First-principles data

Q: What does DFT-PBEsol give for the band of the rock of CH3 bonded to Si (mixed with the antisymmetric Si-C stretch of CH3 bonded to Si; the 3rd highest in wavenumber of 3 such; 2 modes per cell) at the reacting site after the step O-H* + SiMe3(NMe2) → O-SiMe3* + HNMe2 on OH-terminated α-Al₂O₃(0001) with 15.3 bridging OH nm⁻² (1.4 nm² cell) (remark: not checked against measurements; the product may have lower forms; rough, from few k-points)?
A: The infrared intensity (per cell, summed over both in-plane directions) is 49 km/mol.

Q: What does r²SCAN+rVV10 give for the band of the Si-O stretch of OH bonded to Si (mixed with the motion of the slab's own bonds; 2 modes per cell) at the reacting site after the step O-H* + HfBr4 → O-HfBr3* + HBr on Q³ α-cristobalite SiO₂(101) surface (4.9 SiOH nm⁻²) (1.6 nm² cell) (remark: not checked against measurements; the product may have lower forms)?
A: The infrared intensity (per cell, field normal to the surface) is 41 km/mol.

Task: estimate the r²SCAN+rVV10 result for the band of the antisymmetric deformation of SiH3 bonded to Si (2 modes per cell) at the reacting site after the step SiH4(g) → SiH3* + H* (at the two atoms of one dimer (bare Si and bare Si)) on clean Si(001)-2×1 (2.4 nm² cell) (remark: not checked against measurements; this method's intensities are noisy on Si and Ge, and weak ones by twofold or more; the product may have lower forms).
Answer: infrared intensity (per cell, field normal to the surface) 2.7 km/mol

Q: What does DFT-PBEsol give for the band of the bend of GeH bonded to two Ge and Si (mixed with the bend of GeH bonded to Ge and two Si; 2 modes per cell) on Si0.5Ge0.5(100), with OH on each dimer's Si and H on its Ge, on alternate sides of the row (1.2 nm² cell) (remark: not checked against measurements; one random arrangement of the alloy; rough, from few k-points)?
A: The infrared intensity (per cell, summed over both in-plane directions) is 1700 km/mol.

Task: estimate the r²SCAN+rVV10 result for the band of the C-H stretch of CH3 bonded to N (the lower in wavenumber of 2 such; 2 modes per cell) at the reacting site before the step NMe2* + H* → HNMe2 (earlier: HNMe2 dissociates at a bond to H) on Ru(0001) with no preadsorbed species (1.0 nm² cell) (remark: not checked against measurements).
Answer: infrared intensity (per cell, field normal to the surface) 18 km/mol

Q: What does DFT-PBEsol give for the band of the bend of OH bonded to Ge (4 modes per cell) on 2×1-reconstructed (100) face of germanium with each row consisting of identically oriented OH–Ge–Ge–H dimers (1.3 nm² cell) (remark: not checked against measurements; rough, from few k-points)?
A: The infrared intensity (per cell, summed over both in-plane directions) is 990 km/mol.

Q: What does rev-vdW-DF2 give for the band of the antisymmetric deformation of CH3 bonded to Si (mixed with the antisymmetric deformation of CH3 bonded to Al and Si; 4 modes per cell) at the reacting site after the step SiMe3(NMe2) → SiMe3* + NMe2* on bare AlN(10-10) (0.9 nm² cell) (remark: not checked against measurements; the product may have lower forms)?
A: The infrared intensity (per cell, field normal to the surface) is 1.6 km/mol.

Q: What does rev-vdW-DF2 give for the band of the wag of CH2 bonded to C and N (mixed with the umbrella of CH3 bonded to C; 2 modes per cell) at the reacting site after the step N-H* + Hf(NEtMe)4 → N-Hf(NEtMe)3* + HNEtMe on β-Si₃N₄(0001) with NH₂ and NH coverages of 6.0 and 6.0 nm⁻² (1.5 nm² cell) (remark: not checked against measurements; the product may have lower forms)?
A: The infrared intensity (per cell, field normal to the surface) is 2.5 km/mol.

Task: estimate the r²SCAN+rVV10 result for the band of the O-H stretch of hydrogen-bonded OH bonded to two Hf (the higher in wavenumber of 2 such; one mode per cell) at the reacting site after the step O-H* + Hf(OMe)4 → O-Hf(OMe)3* + MeOH on hydroxylated monoclinic HfO₂(-111) with terminal and bridging OH densities of 2.3 and 2.3 nm⁻² respectively (1.3 nm² cell) (remark: not checked against measurements; the product may have lower forms).
Answer: infrared intensity (per cell, field normal to the surface) 32 km/mol

Task: estimate the rev-vdW-DF2 result for the band of the symmetric P-H stretch of PH2 bonded to P (one mode per cell) at the reacting site after the step PH3(g) + H* → PH2* + H2(g) (at a surface P atom; with one H on each dimer) on H-covered In0.5Ga0.5P(001)-2×2 (1.3 nm² cell) (remark: not checked against measurements; the product may have lower forms).
Answer: infrared intensity (per cell, field normal to the surface) 8.6 km/mol

Task: estimate the DFT-PBEsol result for the band of the bend of SiH bonded to three C (6 modes per cell) at the reacting site after the step Si-H* + SiMe3(NMe2) → Si-SiMe3* + HNMe2 on 4H-SiC(0001) with 1 ML of H atop the surface Si atoms (1.0 nm² cell) (remark: not checked against measurements; the product may have lower forms; less sure, as it couples to atoms that were held).
Answer: infrared intensity (per cell, field normal to the surface) 0.0 km/mol

Q: What does r²SCAN+rVV10 give for the band of the Ga-O stretch of OH bonded to Ga (one mode per cell) at the reacting site after the step H2O(g) → OH* + H* (at an adatom and the nearest rest atom (bare Ga and bare Ga)) on clean GaN(0001)-2×2 with Ga adatoms (1.0 nm² cell) (remark: not checked against measurements; the product may have lower forms)?
A: The infrared intensity (per cell, field normal to the surface) is 9.0 km/mol.